Computed values

r²SCAN ΔSCF on r²SCAN+rVV10 geometries gives a C atom (in C4H10N; bonded to 3 H and C; one of 2 alike) of reacted SiH2(NEt2)2 (split into C4H12NSi (on O) and C4H10N (on Si)) on dehydrated amorphous SiO<sub>2</sub> with strained, exposed Si sites and 1.4 free OH/nm² (θ = 0.69 nm⁻²) (remark: not checked against measurements; one small patch, and a learned potential made the glass; the surface is metastable, as it has a lower form; other products may be lower) a core-level C 1s binding-energy shift (relative to C bonded to 3 H and C in gaseous SiH2(NEt2)2) of 0.05 eV, an initial-state part of the C 1s shift (relative to C bonded to 3 H and C in gaseous SiH2(NEt2)2) of 0.69 eV and a final-state (screening) part of the C 1s shift (relative to C bonded to 3 H and C in gaseous SiH2(NEt2)2) of -0.64 eV. LAK on r²SCAN geometries gives an In atom (bonded to 5 O and 1 H; to 6 O without the defect; 2.35 Å from the defect) at an O vacancy holding two H (charge +2; as one H on metal and a hydroxyl; the missing O was bonded to 2 In and 1 Ga; nearest metals Ga at 1.8 Å, In at 2.4 Å, Zn at 2.9 Å, In at 3.0 Å and In at 3.7 Å) in InGaZnO<sub>4</sub> quenched into the amorphous state at 270 K ps⁻¹ (remark: such values missed their lab check, which had only other elements; a learned potential made the glass) a nuclear quadrupole interaction constant C_Q(¹¹⁵In) of -317 MHz. PBEsol predicts that wurtzite GaN with Gd on 8.33% of the cation sites ((0001) film at -3% biaxial strain, one quasi-random Ga44Gd4N48 cell, uniform polarization reversal through the layered hexagonal structure) has a P<sub>sp</sub> (half the switching charge along c) of 140.2 μC/cm². HISS gives Mo<sub>i</sub> in monoclinic HfO<sub>2</sub> in P2<sub>1</sub>/c, #14 (spin magnetic moments of 2 and 1 μB in charge states +2 and +1, respectively, metastable in charge state +1) (remark: the host also self-traps holes; such values missed their lab check) a vertical transition energy for radiative hole capture, initial charge state +1 of 3.36 eV and a vertical photoionisation energy for hole release from charge state +2 of 5.25 eV. rev-vdW-DF2 predicts that CHNH2 adsorbed on Ru(10-11) has a net charge of the adsorbed species by Bader analysis of -0.29 e, a work function change upon adsorption at one adsorbate per 0.93 nm² of -0.82 eV and a highest-frequency harmonic mode of the adsorbate of 3385 cm⁻¹. optB88-vdW//r²SCAN+rVV10 predicts that MoCl5 adsorbed on a full inhibitor layer of butanethiol (bound by BuSH → C4H9S* + ½ H2; 6.1 per nm²) on clean (111) surface of copper (lateral cell area: 1.48 nm²) (remark: not checked against measurements; the adsorbed precursor is ionized, so this holds only at about one per cell) has a molecular adsorption energy (negative if bound) of -1.26 eV. r²SCAN+rVV10 gives polar orthorhombic (Pca21) ZrO2 (clamped to the polar phase's (001) plane at -1% biaxial strain, in its own lowest orientation) (remark: not checked against measurements) a calculated band gap E<sub>g</sub> of 4.4 eV. ωB97X-D3(BJ) gives WOF<sub>4</sub> + HI → WOF<sub>3</sub>I + HF (gas-phase protonolysis) a W–I internuclear separation for the new bond in the first-listed product of 2.61 Å, a W-I Mayer BO (bond formed, product 1) of 1.15, a net atomic charge of W in the first product by Hirshfeld partitioning of 0.86 e, a r(H–F) for the bond formed in the second product of 0.93 Å and a H–F Mayer bond order in the second product (new bond) of 0.97. r²SCAN on HSE06 geometries gives the (Ge<sub>Si</sub> + N<sub>i</sub>) complex in Si (charge 0, spin 1/2, about Cs symmetry, nucleus: Ge with 4 Si at 2.41 to 2.49 Å, part of the defect, 3.98 Å from the atom with the most spin) (remark: the isotropic part lacks core polarization) an isotropic hyperfine coupling A<sub>iso</sub> of the ⁷³Ge nucleus of -0.25 MHz and an anisotropic ⁷³Ge hyperfine coupling constant b (A∥ = a + 2b) of 0.04 MHz. rev-vdW-DF2 predicts that the bond-breaking step that turns adsorbed Ti(NH)Br<sub>2</sub> into adsorbed TiNBr<sub>2</sub> plus hydrogen adatom on N/Ti-terminated TiN(100) has a d(N–H) at the transition state for the bond being cleaved of 1.36 Å, an imaginary frequency of the transition state (magnitude, rigid slab) of 1418 cm⁻¹, a Q<sub>ads</sub>^TS (Bader, net) of -0.42 e and a ΔE<sub>ZPE</sub>‡ for the forward reaction of -0.10 eV. rev-vdW-DF2 on r²SCAN+rVV10 geometries gives one N2 molecule in a-Si<sub>3</sub>N<sub>4</sub> (lowest-energy site in one cell, centered 2.61 Å from the nearest atom of the pristine glass, shortest contact N–Si 2.21 Å) (remark: not checked against measurements; a learned potential made the glass; for the intact gas, which may also react with the glass) an E<sub>sol</sub> (vs. free gas, < 0 if bound) of 0.61 eV. LAK on r²SCAN geometries predicts that an In atom (bonded to 6 O; 3.29 Å from the defect) at an O vacancy holding one H (charge +1; as H on metal; the missing O was bonded to 3 In; nearest metals In at 2.3 Å, In at 2.7 Å, In at 2.8 Å, In at 2.8 Å and In at 3.6 Å) in amorphous In<sub>2</sub>O<sub>3</sub> (remark: such values missed their lab check, which had only other elements; a learned potential made the glass; the sign means little, as η is near 1) has a nuclear quadrupole interaction constant C_Q(¹¹⁵In) of -123 MHz.